Calculations on an In dangling bond (backed by two As and one O) near the interface of HfO2 on In-terminated InAs(001) (0.3 Å into the InAs from interface 1, the upper cation-terminated (001) face of InAs against HfO2, total charge 0, reaction: In• + H2 → In-H + H) with DFT (r2SCAN) (remark: one path at one site in one model; an end point may not be fully relaxed; not checked against measurements) yield a reaction energy for infinitely separated reactants and products of 2.03 eV.